Relaxed structures from a DFT study of Ag on Si's site in Si3N4 (P63/m)

They can include metastable forms, forms that only their symmetry keeps from distorting, and reference structures, such as a clean host or a free molecule. Many lattices were held, and may come from another functional. Learned potentials proposed many of the starting structures, and made any amorphous part.

A supercell with the defect (1 Ag, 96 N and 71 Si atoms, charge -1), relaxed in HSE06:
168
Lattice="0 -13.173 0 11.4082 -6.5865 0 -3.8027 6.5865 11.6245" pbc="T T T"
N 8.648 -15.362 0.745
Si 5.384 -14.69 0.727
Si 10.029 -14.322 0.736
N 5.205 -12.953 0.72
N 8.964 -11.205 0.737
N 1.381 -11.145 0.741
Si -0.222 -10.493 0.719
Si 7.393 -10.473 0.739
N -0.011 -8.786 0.727
N 7.612 -8.762 0.73
N 4.822 -8.742 0.727
Si 1.578 -8.112 0.738
Si 9.212 -8.104 0.716
Si 6.227 -7.717 0.718
N 9.022 -6.383 0.716
N 5.173 -4.587 0.72
Si 3.554 -3.913 0.726
N 1.003 -2.156 0.737
Si 2.411 -1.142 0.739
N 1.336 -6.411 0.756
N 3.79 -2.181 0.772
N 10.387 -17.596 2.161
Si 7.817 -15.848 2.183
N 6.236 -15.133 2.181
N 2.386 -13.364 2.188
N 9.99 -13.379 2.193
Si 5.183 -12.015 2.177
Si 9.818 -11.653 2.182
Si 2.216 -11.638 2.175
N 3.808 -10.969 2.171
N 6.583 -10.989 2.185
Si 4.013 -9.252 2.178
N 2.424 -8.556 2.19
N 10.029 -8.567 2.175
N 6.191 -6.781 2.177
Si 1.386 -5.436 2.184
Si 8.976 -5.435 2.166
Si 6.002 -5.051 2.165
N 0 -4.392 2.185
N 2.789 -4.426 2.222
N 7.602 -4.389 2.183
Si 0.211 -2.677 2.181
N 8.625 -15.352 3.639
Si 5.394 -14.699 3.631
Si 10.027 -14.333 3.642
N 5.213 -12.972 3.625
N 1.386 -11.191 3.621
N 8.982 -11.211 3.638
Si -0.209 -10.513 3.604
Si 7.396 -10.502 3.636
N -0.004 -8.793 3.648
N 4.812 -8.751 3.633
N 7.596 -8.785 3.634
Si 1.588 -8.11 3.646
Si 9.189 -8.115 3.621
Si 6.218 -7.734 3.626
N 1.4 -6.388 3.646
N 8.994 -6.395 3.606
N 5.183 -4.608 3.636
Si 3.592 -3.917 3.646
N 1.017 -2.171 3.633
N 3.803 -2.198 3.648
Si 2.425 -1.154 3.63
N -1.017 2.123 5.024
Si 5.188 -12.025 5.077
Si 2.235 -11.649 5.062
N 3.822 -10.974 5.057
N 6.595 -11.017 5.082
Si 4.01 -9.256 5.089
N 2.415 -8.56 5.106
N -1.401 -6.807 5.105
N 6.177 -6.793 5.08
Si 8.963 -5.459 5.066
Si 1.383 -5.442 5.095
Si -1.584 -5.075 5.088
Si 6.012 -5.068 5.084
N 0.005 -4.395 5.089
N 2.784 -4.417 5.101
N 7.603 -4.393 5.082
Si 0.212 -2.676 5.082
Si 7.818 -2.683 5.086
N -1.381 -1.985 5.073
N 6.238 -1.971 5.084
N 2.406 -0.202 5.074
N 8.623 -15.363 6.544
N 5.228 -12.974 6.529
N 1.431 -11.18 6.499
N 8.989 -11.193 6.531
Si 7.391 -10.521 6.536
N 4.821 -8.755 6.535
N 7.582 -8.816 6.538
Si 9.167 -8.143 6.518
Si 6.227 -7.741 6.534
N 8.849 -6.456 6.473
N 5.176 -4.615 6.538
Si 3.598 -3.897 6.535
N 1.018 -2.161 6.53
N 3.813 -2.187 6.531
Si 5.405 -1.522 6.537
Si 2.43 -1.146 6.531
Si -0.199 2.563 6.482
N -0.023 -8.847 6.615
Si 1.579 -8.129 6.574
Si -1.384 -7.758 6.563
N 1.389 -6.392 6.554
N -1.014 1.781 7.736
N 3.845 -10.973 7.94
Si 5.196 -12.024 7.981
N 6.609 -11.026 7.991
Si 4.026 -9.264 7.993
N 2.454 -8.522 8.015
N -1.44 -6.764 7.993
N 6.183 -6.795 7.993
Si 1.395 -5.398 7.984
Si 5.995 -5.067 7.997
Si -1.586 -5.036 7.988
N 0.005 -4.369 7.988
N 2.781 -4.367 7.98
N 7.589 -4.402 8
Si 7.821 -2.693 7.994
Si 0.208 -2.647 7.987
N -1.388 -1.959 7.982
N 6.242 -1.97 7.995
N 2.415 -0.198 7.971
Si -2.499 1.053 7.955
Si 2.24 1.539 7.976
Ag -0.382 2.944 9.175
Si 7.394 -10.499 9.44
N 4.835 -8.775 9.448
N 7.596 -8.788 9.444
Si 6.224 -7.741 9.449
N 1.514 -6.29 9.447
N -2.414 -4.578 9.441
N 5.144 -4.625 9.443
Si 3.578 -3.886 9.446
N 3.804 -2.175 9.445
N 1.016 -2.146 9.439
Si -2.224 -1.518 9.449
Si 5.401 -1.516 9.446
Si 2.424 -1.121 9.438
N 5.216 0.207 9.438
N 1.515 2.042 9.399
N -2.73 4.396 9.437
Si 1.691 -8.011 9.491
Si -1.405 -7.628 9.494
N -2.471 0.185 9.46
N 0.08 -8.425 9.685
Si 5.182 -12.018 10.892
N 3.82 -10.974 10.922
N 6.597 -11.011 10.889
Si 4.04 -9.267 10.914
N 2.493 -8.506 10.932
N 6.164 -6.795 10.904
N -1.52 -6.722 10.949
Si 1.393 -5.389 10.91
Si 5.978 -5.07 10.897
Si -1.601 -5.007 10.914
N 0.002 -4.364 10.898
N 2.78 -4.359 10.914
N 7.552 -4.401 10.888
Si 0.212 -2.646 10.896
N -1.381 -1.962 10.903
N 6.254 -1.966 10.887
N 2.393 -0.182 10.895
Si -2.457 1.152 10.925
Si 2.192 1.563 10.869
Si -3.567 3.88 10.907
N -1.176 2.189 11.068
